DFT results

indium-doped wurtzite GaN (25% of cation sites), fully relaxed, single Ga36In12N48 SQS | HSE06 on r2SCAN+rVV10 geometries (remark: this method missed its lab check) | calculated band-gap energy (counting any defect levels): 2.37 eV
wurtzite AlN (space group P63mc), Ta on Al's site, neutral, 2 unpaired electrons, 1e20 defects/cm³ | PBEsol (partly with r2SCAN force constants) + T-matrix and Boltzmann transport (remark: the same calculation in r2SCAN missed its lab check; leaves out scattering by the defect's spin or reorientation) | mean inverse phonon lifetime at 2 THz from the defect mass difference alone: 8.6 ns⁻¹ | mean inverse phonon lifetime at 3 THz from the defect mass difference alone: 170 ns⁻¹ | mean inverse phonon lifetime at 4 THz from the defect mass difference alone: 430 ns⁻¹ | mean inverse phonon lifetime at 6 THz from the defect mass difference alone: 73 ns⁻¹ | mean inverse phonon lifetime at 8 THz from the defect mass difference alone: 65 ns⁻¹ | mean inverse phonon lifetime at 12 THz from the defect mass difference alone: 72 ns⁻¹
aqueous conversion of [Cu(C10H12N2O8)]²⁻ (distorted octahedral, doublet, ligand bound by 2 amine N and 4 carboxyl O) to [Cu(C10H12N2O8)(H2O)]²⁻ (octahedral, doublet, ligand bound by 2 amine N and 3 carboxyl O), balanced by liquid water; ligand, in any protonation state: ethylenediaminetetraacetate | r2SCAN-D4/SMD//B3LYP-D4 with no outer waters (remark: not checked against measurements) | standard Gibbs energy change (ΔG°, 25 °C): 10.7 kJ mol⁻¹
bare CoSi2(111), ending in a Si-Co-Si trilayer, reacted SiH2(NEt2)2 (split into C8H21N2Si (on Co and Si) and H (on Co)), coverage 0.91 per nm² | r2SCAN on r2SCAN+rVV10 geometries (remark: other products may be lower) | work function of the adsorbate-covered surface: 3.30 eV